Calculated properties

Within LAK, InBNP (P3m1) (at 2.5 GPa) is found to have a calculated lowest direct band-gap energy E_dir of 0.427 eV.